Computed values

| formula | theory | remark | common logarithm of the rate per second of passage over the barrier through the sheet, from where it lands, at 25 °C | log10 of the frequency factor in s⁻¹ for through-sheet crossing from the as-landed state at 25 °C | common logarithm of the rate per second of passage over the barrier through the sheet, from where it lands, at 400 °C | log10 of the frequency factor in s⁻¹ for through-sheet crossing from the as-landed state at 400 °C |
|---|---|---|---|---|---|---|
| Br/graphene (one Br atom, pristine free-standing sheet) | transition-state theory on r2SCAN+rVV10 | not checked against measurements; bonds of the sheet break open; the atom probably desorbs more easily than it passes; rough, by a factor of ten or more; no tunnelling | -241.9 | 11.1 | -100.9 | 11.2 |